## the reaction OSiO* → SiO* + O* on Rh(111)
optB88-vdW//rev-vdW-DF2 results
remark: not checked against measurements
ΔE of reaction with adsorbates at infinite separation: -0.04 eV

## gas-phase reaction MoCl(OiPr)4 → Mo(OiPr)4 + Cl
PBE0-D3(BJ) results
initial-state Mo-Cl bond length for the ligand that is lost: 2.397 Å
sum of Wiberg-Mayer bond orders to the leaving ligand: 0.62
relaxed force constant of the breaking bond: 144 N/m
q_Bader(LG), reactant (LG = leaving group): -0.63 e
electronic dissociation energy with fragments kept at their geometries in the reactant: 400 kJ/mol

## amorphous In-Ga-Zn-O (In:Ga:Zn = 2:3:1), Ga atom (bonded to 5 O; 3.11 Å from the defect) at an O vacancy holding two H (charge 0; as two H on metals; the missing O was bonded to 1 In and 2 Ga; nearest metals Ga at 1.8 Å, In at 2.1 Å, Ga at 2.5 Å, Zn at 3.3 Å and Ga at 3.4 Å)
LAK on r2SCAN geometries results
remark: such values missed their lab check; a learned potential made the glass
⁷¹Ga NMR quadrupolar coupling parameter C_Q: -21.5 MHz

## transition state of the gas-phase reaction Si(CH3)2(N(CH3)2)2 + cyclo[OSiH2OSiH2OSiH2] → Si(CH3)2(N(CH3)2)(OSiH2OSiH2OSiH2N(CH3)2), singlet path; second reactant: a molecular model of a siloxane ring of three Si; surface modeled: silica
ωB97X-D3(BJ) results
magnitude of ν_imag: 58 1/cm
nitrogen–silicon interatomic distance for the additional bond joining the reactants: 2.05 Å
MBO of the extra N–Si bond between the two reactants: 0.50
sum of Hirshfeld charges on the atoms of the first reactant: 0.31 e

## amorphous InGaZnO4, O atom (bonded to 1 In, 1 Ga and 2 Zn; 2.48 Å from the defect) at an O vacancy holding one H (charge +1; as H on metal; the missing O was bonded to 3 In and 1 Ga; nearest metals Ga at 1.9 Å, In at 2.2 Å, In at 2.4 Å, In at 2.6 Å and Ga at 3.6 Å)
r²SCAN results
remark: not checked against measurements; a learned potential made the glass; without the cell's charged background, about 0.2 eV higher per unit of positive charge; with the core hole its sign may differ
initial-state oxygen 1s core-electron binding energy minus its mean value in the film without defects: 0.71 eV
defect-induced initial-state shift in the O 1s binding energy of the same atom: 0.34 eV

## one layer of pseudomorphic Re on Ru(0001)
GGA-PBEsol results
remark: the added element's arrangement is assumed
work function Φ: 5.44 eV

## 4H-SiC(0001), with one H on each top Si atom, gain peak (mostly the umbrella of CH3 bonded to Si) in the infrared difference spectrum (after less before, reacting groups only, field normal to the surface, 20 cm-1 line width) of the step Si-H* + SiMe3(NMe2) → Si-SiMe3* + HNMe2, 1.0 nm² cell
r2SCAN+rVV10 results
remark: not checked against measurements; the product may have lower forms
ΔIIR gained per cell (equal-height single line): 7.7 km/mol

## neutral Ni atom interacting with a neutral I atom in vacuum, pair energy minus the sum of the isolated-atom energies, lowest state found
scalar-relativistic r2SCAN results
remark: not checked against measurements
interaction energy ΔE_int at 0.3 Å: 9101.4 eV
interaction energy ΔE_int at 0.35 Å: 6117.6 eV
interaction energy ΔE_int at 0.4 Å: 4293.0 eV
interaction energy ΔE_int at 0.45 Å: 3061.3 eV
interaction energy ΔE_int at 0.5 Å: 2179.3 eV
interaction energy ΔE_int at 0.6 Å: 1174.7 eV